Simulation summary

Compound & Space group & Functional & Shear modulus [GPa] & Young's modulus [GPa] \\
\hline
Dy4RuTe & No. 62 & r2SCAN & 32 & 81 \\
MnPdO4 & No. 14 & r2SCAN & 117 & 298 \\